With DFT (r2SCAN), we obtain for Ga replacing Al (site 2 of 3) in rhombohedral Al3B2P5 (space group R3m) (1 in 9) a calculated widest gap near the Fermi level of 1.181 eV and a calculated gap between filled and empty levels of 1.181 eV.
With DFT-PBEsol, we obtain for orthorhombic Hg2Se5Zn3 (space group Imm2) (remark: doubtful: the gap is so narrow that the bands may be inverted) a hole mass (harmonic mean over directions) of 0.076 m_e.
With r2SCAN+rVV10, we obtain for the (010) surface of monoclinic Pb3SSe2 (space group C2/c) (19.2 Å film) an ionization energy of 4.47 eV.
Calculations on triclinic PtRh3Ru8 (space group P-1) (middle pair) with hybrid DFT (HSE06) (remark: doubtful: it includes the strain energy of another functional's geometry) yield an interaction energy of the pair (negative for attraction) of -0.019 eV.
Calculations on orthorhombic Cd5S3Se2 (space group Immm) with hybrid DFT (HSE06) yield a calculated widest gap near the Fermi level of 0.625 eV and a calculated gap between filled and empty levels of 0.625 eV.
With hybrid DFT (HSE06), we obtain for the (010) surface of monoclinic Al3CoTi4 (space group Cm) (7.5 Å film) a density of states within about 0.2 eV of the Fermi level of 0.657 states/eV per atom.
With r2SCAN+SOC, we obtain for the (010) surface of orthorhombic AlIrLa (space group Pnma) (6.4 Å film) (remark: doubtful: it includes the strain energy of another functional's geometry) a surface energy of 1.27 J/m2.
Calculations on the neutral H interstitial in cubic Co7Ge6Ti4 (space group Im-3m) (34-atom cell) with DFT (LDA) (remark: doubtful: the average over energy may be far from the value at the Fermi level itself, and can even change the other way) yield a density of states within about 0.4 eV of the Fermi level of 0.807 states/eV per atom.
Calculations on monoclinic Hf3S2Se6Zr (space group Pm) with PET-MAD-S 1.6+D3(BJ) (machine-learned potential) yield a volume of 24.6 Å³/atom.
Calculations on the (100) surface of orthorhombic CoGeHf (space group Pnma) (9.6 Å film) with DFT (r2SCAN) yield a mean distance to the nearest neighbour of 2.420 Å, a distance between the film's outermost nuclei of 9.387 Å and a shortest distance between two atoms of 2.265 Å.
Calculations on B replacing C (site 2 of 4) in hexagonal C7Nb2W5 (space group P-6m2) (14.3% B) with DFT-PBEsol yield a density of states within about 0.4 eV of the Fermi level of 0.412 states/eV per atom.
With hybrid DFT (HSE06), we obtain for the neutral N interstitial in monoclinic AgAu2Te4 (space group C2/c) (28-atom cell) a density of states within about 0.4 eV of the Fermi level of 0.307 states/eV per atom.
With DFT (LDA), we obtain for a sheet of WTe2 an electron affinity of 3.89 eV.
Calculations on rhombohedral GaPtRh2Sc4 (space group R-3m) with DFT (LDA) yield a density of states within about 0.4 eV of the Fermi level of 0.587 states/eV per atom.
With DFT-PBEsol, we obtain for orthorhombic perovskite NaO3Os a density of states within about 0.4 eV of the Fermi level of 0.619 states/eV per atom.
With WC, we obtain for a (100)-oriented film of Al2SrTe4 (about 12 Å thick (on the ordered crystal's own axes), with Se for the outermost Te) a calculated band gap of 1.95 eV.